DFT results

Formula & Space group & System & observed & Functional & Remark & Result \\
\hline
PtSn4 & Ccce & -1.5% uniaxial strain along [001] & - & GGA-PBEsol & - & density of states within about 0.2 eV of the Fermi level 0.341 states/eV per atom \\
Au$_3$In$_2$ & P$\bar{3}$m1 & - & - & GGA-PBEsol & - & density of states within about 0.2 eV of the Fermi level 0.288 states/eV per atom \\
WMo & Imma & - & - & GGA-PBEsol & - & density of states within about 0.2 eV of the Fermi level 0.535 states/eV per atom; mean Fermi velocity 7.234 10⁵ m/s \\
PdFe & R$\bar{3}$m & - & PdFe (CuAu (L1_0) type, ordered, P4/mmm): ordered moment 2.9 μB (for Fe, extrapolated to 0 K, neutron diffraction and magnetization) & DFT-LDA & - & density of states within about 0.2 eV of the Fermi level 0.807 states/eV per atom; mean Fermi velocity 4.082 10⁵ m/s; spin polarisation near the Fermi level -65.41 %; largest spin moment on one atom 2.837 μB \\
VTiO$_4$ & Cmmm & - & - & r²SCAN & - & density of states within about 0.2 eV of the Fermi level 0.445 states/eV per atom; spin polarisation near the Fermi level 100 %; largest spin moment on one atom 0.832 μB \\
PbZn$_2$PSb & P4mm & - & - & r²SCAN & - & density of states within about 0.2 eV of the Fermi level 0.330 states/eV per atom \\
Pb$_2$ZrTaO$_6$ & P4/mmm & at 12 GPa & - & r²SCAN & - & density of states within about 0.2 eV of the Fermi level 0.418 states/eV per atom \\
TiV & Pm$\bar{3}$m & - & - & WC & doubtful & density of states within about 0.2 eV of the Fermi level 2.292 states/eV per atom; mean Fermi velocity 3.026 10⁵ m/s \\